## InP(110) (clean surface), O atom (in O3Ru; bonded to Ru, and to In of the surface) of reacted RuO4 (split into O3Ru (on In and P) and O (on In and P)), surface coverage 0.68 nm⁻²
r2SCAN+rVV10 results
remark: other products may be lower
d_O-Ru: 1.71 Å
oxygen–indium bond distance to the surface: 2.29 Å
height relative to the topmost heavy atom of the surface before adsorption: 1.3 Å